- Ru(0001)-(2×2) with 0.25 ML of O in hcp sites, surface Ru atom (bonded to H and 9 Ru; 1.2 Å below the adsorbate-free surface's top heavy atom) beside intact adsorbed trimethyl(pyrrolidino)silane, coverage 0.99 × 10¹⁴ cm⁻²: r2SCAN on r2SCAN+rVV10 geometries Bader charge of Ru (ground state) 0.00 e, Bader charge of Ru (with the core hole, counting its charge) -0.29 e
- Ca-doped polar orthorhombic HfO₂ (Pca2₁) with Ca on 3.12% of cation sites and charge-compensating vacancies on 1.56% of O sites, film orientation (001), biaxial strain -3%, alloy model: one Hf₃₁CaO₆₃ SQS, domain state: single, tensor axes: 1 = long axis, 3 = P direction from the fluorite reference: r²SCAN (remark: not checked against measurements) piezoelectric constant e31 -0.55 C/m², piezoelectric constant e32 -1.56 C/m², piezoelectric constant e15 0.04 C/m², piezoelectric constant e24 0.77 C/m²
- the gas-phase ion-pair formation e⁻ + MgI(NH2) → MgI⁺ + NH2⁻ + e⁻: PBE0-D3(BJ)//ωB97X-D3(BJ) (remark: not checked against measurements) thermochemical threshold energy at 0 K 10.29 eV
- wurtzite AlN with Sc on 33.3% of the cation sites, (0001) film at +1% biaxial strain, one quasi-random Al32Sc16N48 cell: GGA-PBEsol (remark: the same calculation in r2SCAN+rVV10 missed its lab check) electromechanical coupling kt² 31.5 %